Calculated properties

Formula & Symmetry & Case & Method & Remark & Surface energy [J m⁻²] \\
\hline
tetragonal cesium uranate (Cs$_{2}$UO$_{4}$) & #139 & (100)-oriented surface, 10.9 Å thick film & DFT-PBEsol & - & 0.50 \\
Mg6InBi5 & P-1 & (010) surface, 19.6 Å film & BEEF-vdW & doubtful: it includes the strain energy of another functional's geometry & 0.39 \\
tetragonal Au$_{2}$RhY & #119 & (100)-oriented surface, 10.4 Å thick film & DFT-PBEsol & - & 1.53 \\
monoclinic Cu$_{7}$Co & #11 & (010)-oriented surface, 6.2 Å thick film & MACE-MPA-0 (machine-learned potential) & - & 1.56 \\
tetragonal Al$_{5}$NiPd$_{4}$ & #123 & (110)-oriented surface, 6.3 Å thick film & DFT-HSE06 & doubtful: it includes the strain energy of another functional's geometry & 1.41 \\
orthorhombic Zn$_{6}$Cu$_{5}$ & #71 & (010)-oriented surface, 9.4 Å thick film & DFT-PBEsol & - & 1.51 \\
hexagonal AlCu$_{2}$Hf & #194 & (10$\bar{1}$0)-oriented surface, 10.8 Å thick film & DFT-HSE06 & doubtful: it includes the strain energy of another functional's geometry & 2.37 \\
monoclinic AuLa$_{2}$P$_{2}$O & #12 & (110)-oriented surface, 11.9 Å thick film & HSEsol+SOC & doubtful: it includes the strain energy of another functional's geometry & 1.22 \\
NbRhCuIn & F-43m & (110) surface, 4.4 Å film & vdW-DF3-opt2 & doubtful: it includes the strain energy of another functional's geometry & 1.70 \\
RbNbS3 & Cmc21 & (010) surface, 6.1 Å film & DFT-r2SCAN & doubtful: it includes the strain energy of another functional's geometry & 0.14 \\
hexagonal In$_{8}$Co & #189 & (10$\bar{1}$0)-oriented surface, 6.7 Å thick film & DFT-HSE06 & doubtful: it includes the strain energy of another functional's geometry & 0.51 \\
trigonal TiZr$_{3}$As$_{4}$ & #156 & (11$\bar{2}$0)-oriented surface, 9.3 Å thick film & DFT (LDA) & doubtful: it includes the strain energy of another functional's geometry & 1.72 \\
Ti4SiBi2 & I4/mcm & (101) surface, 11.1 Å film & HSEsol & doubtful: it includes the strain energy of another functional's geometry & 1.57 \\
rhombohedral Ti$_{3}$MgO$_{6}$ & #148 & (11$\bar{2}$0)-oriented surface, 7.7 Å thick film & DFT-PBEsol & - & 1.35 \\
tetragonal NiHf$_{4}$Ge & #97 & (100)-oriented surface, 9.7 Å thick film & DFT-HSE06 & doubtful: it includes the strain energy of another functional's geometry & 2.23 \\
La2Sb & P4/nmm & (101) surface, 4.1 Å film & DFT (LDA) & doubtful: it includes the strain energy of another functional's geometry & 1.07 \\